DFT results

SevenNet-l3i5 (machine-learned potential) run on hexagonal CaHgPH (#186) finished: arithmetic mean of the Voigt and Reuss shear moduli = 27.95 GPa, VRH-averaged elastic modulus E = 72.74 GPa, elastic stiffness constant C11 = 107.5 GPa, elastic stiffness constant C12 = 47.15 GPa, elastic stiffness constant C13 = 41.90 GPa, elastic stiffness constant C33 = 79.33 GPa
PET-OMat-S (machine-learned potential) run on hexagonal Mg6MnAs2 (#189) finished: arithmetic mean of the Voigt and Reuss shear moduli = 26.25 GPa, VRH-averaged elastic modulus E = 68.29 GPa, elastic stiffness constant C11 = 96.89 GPa, elastic stiffness constant C12 = 43.74 GPa, elastic stiffness constant C13 = 40.20 GPa, elastic stiffness constant C33 = 76.54 GPa
LDA run on MgGeAs2 (I-42d), at 0.5 GPa finished: arithmetic mean of the Voigt and Reuss shear moduli = 25.30 GPa, VRH-averaged elastic modulus E = 66.76 GPa, elastic stiffness constant C11 = 91.18 GPa, elastic stiffness constant C12 = 47.61 GPa, elastic stiffness constant C13 = 51.89 GPa
SevenNet-0 (machine-learned potential) run on orthorhombic PbZn2O3 (#71) finished: arithmetic mean of the Voigt and Reuss shear moduli = 36.08 GPa, VRH-averaged elastic modulus E = 98.67 GPa, νH = 0.368, longitudinal wave velocity of the polycrystalline aggregate = 4.615 km/s, isotropic aggregate VS = 2.112 km/s, θD from elastic constants = 299.8 K
r2SCAN run on Ba5As2OTe (P4/mmm), on the lattice of Ba5Sb2OTe finished: arithmetic mean of the Voigt and Reuss shear moduli = 18.72 GPa, VRH-averaged elastic modulus E = 45.57 GPa, elastic stiffness constant C11 = 61.72 GPa, elastic stiffness constant C12 = 11.00 GPa, elastic stiffness constant C13 = 13.31 GPa
MACE-MPA-0 (machine-learned potential) run on Ti4Mg3 (I4/mmm) finished: arithmetic mean of the Voigt and Reuss shear moduli = 26.50 GPa, VRH-averaged elastic modulus E = 70.52 GPa, elastic stiffness constant C11 = 158.6 GPa, elastic stiffness constant C12 = 5.81 GPa, elastic stiffness constant C13 = 46.77 GPa, elastic stiffness constant C33 = 109.3 GPa
PET-OMAD-S (machine-learned potential) run on hexagonal SrLiAs (#194) finished: arithmetic mean of the Voigt and Reuss shear moduli = 32.71 GPa, VRH-averaged elastic modulus E = 77.07 GPa, elastic stiffness constant C11 = 92.57 GPa, elastic stiffness constant C12 = 15.77 GPa, elastic stiffness constant C13 = 23.07 GPa, elastic stiffness constant C33 = 56.53 GPa
MACE-MPA-0 (machine-learned potential) run on orthorhombic AlGa2NAs2 (#44) (remark: doubtful: it relaxed to a cell whose proportions differ from the given one's by over 8%) finished: arithmetic mean of the Voigt and Reuss shear moduli = 31.50 GPa, VRH-averaged elastic modulus E = 83.85 GPa, νH = 0.331, Vickers hardness (empirical model) = 4.756 GPa, longitudinal wave velocity of the polycrystalline aggregate = 5.025 km/s, isotropic aggregate VS = 2.525 km/s
PET-OMat-S (machine-learned potential) run on MoVSi (Pnma) finished: arithmetic mean of the Voigt and Reuss shear moduli = 111.0 GPa, VRH-averaged elastic modulus E = 283.2 GPa, νH = 0.275, longitudinal wave velocity of the polycrystalline aggregate = 7.166 km/s, isotropic aggregate VS = 3.992 km/s, θD from elastic constants = 550.4 K
MACE-MPA-0 (machine-learned potential) run on trigonal Ca2PdAu3Al2 (#156) finished: arithmetic mean of the Voigt and Reuss shear moduli = 28.79 GPa, VRH-averaged elastic modulus E = 71.92 GPa, elastic stiffness constant C11 = 108.2 GPa, elastic stiffness constant C12 = 47.63 GPa, elastic stiffness constant C13 = 22.68 GPa, elastic stiffness constant C33 = 58.20 GPa
PET-OMat-S (machine-learned potential) run on Tc3Si2Te6 (P-31c) finished: arithmetic mean of the Voigt and Reuss shear moduli = 28.43 GPa, VRH-averaged elastic modulus E = 74.10 GPa, elastic stiffness constant C11 = 119.7 GPa, elastic stiffness constant C12 = 53.46 GPa, elastic stiffness constant C13 = 47.78 GPa, elastic stiffness constant C33 = 62.97 GPa
PET-OMat-S (machine-learned potential) run on CoAlY (Pnma) finished: arithmetic mean of the Voigt and Reuss shear moduli = 45.03 GPa, VRH-averaged elastic modulus E = 116.0 GPa, νH = 0.288, longitudinal wave velocity of the polycrystalline aggregate = 5.302 km/s, isotropic aggregate VS = 2.894 km/s, θD from elastic constants = 366.7 K